DFT results

At the LDA level, an atomically thin sheet of WSSe (double layer, interlayer rotation 180°, S at the Se top site) (remark: doubtful) shows an electron affinity (EA) of 3.6 eV.